{"compound": "RbSc5Te2Se6", "space_group": "Cm", "method": "PET-OMat-S (machine-learned potential)", "shear modulus (Hill average) [GPa]": 18.56, "Young's modulus (Hill average) [GPa]": 47.12, "highest zone-centre vibration of the computed cell [cm⁻¹]": 281.0, "energy of mixing from RbSc5Te8 and RbSc5Se8 in the C2/m structure [meV/atom]": 10.64, "Poisson's ratio (Hill average)": 0.270, "longitudinal speed of sound in a polycrystal [km/s]": 3.661}